DFT results

Task: estimate the rev-vdW-DF2//r2SCAN+rVV10 result for tetrakis(ethylmethylamido)hafnium adsorbed on methylated amorphous SiO2 (a model of SiOCH), with 2.8 Si-CH3 and 1.4 OH per nm² (1.45 nm² cell) (remark: not checked against measurements; one patch of a glass that a learned potential made; the slab may have a lower form).
Answer: energy of molecular adsorption, with negative values meaning bound -0.99 eV